Computed values

r2SCAN+U run on AgCuVO4 (space group #62), (0 1 0)-oriented surface, on: anion finished: CH3 adsorption energy at an anion site = 0.17 eV
r2SCAN+U run on CaMnO3 (space group Pnma), (121) surface, on: anion finished: CH3 adsorption energy at an anion site = -0.86 eV